Formula & Case & Theory & Remark & Enthalpy at 298 K relative to the separated reactants [kJ/mol] \\
\hline
complex between the products WH4(O) and HF of the gas-phase WH3(O)F + H2 protolysis & in the singlet electronic state & r²SCAN-D4//ωB97X-D3(BJ) & not checked against measurements & 137.7 \\
SiF3OH···H2O precursor complex on the gas-phase protolysis pathway to SiF2(OH)2 + HF & in the singlet electronic state & ωB97M-V//ωB97X-D3(BJ) & not checked against measurements & -29.1 \\
reactant complex of the gas-phase protolysis Hf(N(CH3)2)4 + CH3CH(CH3)OH → Hf(CH3CH(CH3)O)(N(CH3)2)3 + HN(CH3)2 & in the singlet electronic state & ωB97M-V//ωB97X-D3(BJ) & not checked against measurements & -54.9 \\
the reactant complex of the gas-phase insertion Si(CH3)3(N(CH3)2) + GeH2 → CH3GeH2Si(CH3)2N(CH3)CH3 & singlet & PBE0-D3(BJ)//ωB97X-D3(BJ) & not checked against measurements & -116.6 \\
reactant complex of the gas-phase abstraction Cu(iPr-amd) + O → Cu(CH3CH(CH3)NC(CH2)NCH(CH3)CH3) + OH & triplet; iPr-amd: N,N'-diisopropylacetamidinate & r²SCAN-D4//ωB97X-D3(BJ) & not checked against measurements & -326.4 \\
reactant complex of the gas-phase addition Nb((CH3)3CN)(N(CH3)2)3 + CH3OH → Nb((CH3)3CNH)(N(CH3)2)3(CH3O) & in the singlet electronic state & ωB97M-V//ωB97X-D3(BJ) & not checked against measurements & -27.9 \\
reactant complex of the gas-phase ligand exchange Co(tmeda)Cl2 + Zn(C2H5)2 → Co(tmeda)(C2H5)Cl + Zn(C2H5)Cl & quartet; tmeda: tetramethylethylenediamine & PBE0-D3(BJ)//ωB97X-D3(BJ) & not checked against measurements & -44.4 \\
intermediate of the gas-phase ligand exchange TaH3Cp2 + AlH3 → TaH4Cp + AlH2Cp & 2S+1 = 1, both reactant-side and product-side bonds present & r²SCAN-D4//ωB97X-D3(BJ) & not checked against measurements & -15.6 \\
the product complex of the gas-phase ligand exchange SiCl2(CH2CH3)2 + Zn(C2H5)2 → SiCl(CH2CH3)3 + Zn(C2H5)Cl & singlet & PW6B95-D3(BJ)//ωB97X-D3(BJ) & not checked against measurements & -97.5 \\
intermediate in the gas-phase ligand-exchange reaction HfF4 + BCl3 → HfClF3 + BCl2F & 2S+1 = 1, both reactant-side and product-side bonds present & ωB97M-V//ωB97X-D3(BJ) & not checked against measurements & -54.2 \\
complex of Sn(CH3)Cl3 with Ga(CH3)2Cl formed when SnCl4 and Ga(CH3)3 exchange ligands in the gas phase & in the singlet electronic state & PW6B95-D3(BJ)//ωB97X-D3(BJ) & not checked against measurements & -126.0 \\
reactant-side complex (MoOF4 + Si(OSiH3)3 → MoF4 + Si(O)(OSiH3)3, gas phase) & doublet; second reactant: a molecular model of an E′ centre, which is a threefold Si with an unpaired electron; surface modeled: silica & r²SCAN-D4//ωB97X-D3(BJ) & not checked against measurements & -17.9 \\